Ba2CuTeO6 [#139], (110) biaxial strain, ε∥ = +3%, ε⊥ = 0
functional: MACE-MPA-0 (machine-learned potential)
remark: doubtful: it relaxed to a cell whose proportions differ from the given one's by over 8%
ΔE vs. the undeformed cell: 13.46 meV atom⁻¹
average in-plane stress (tensile positive): 4.517 GPa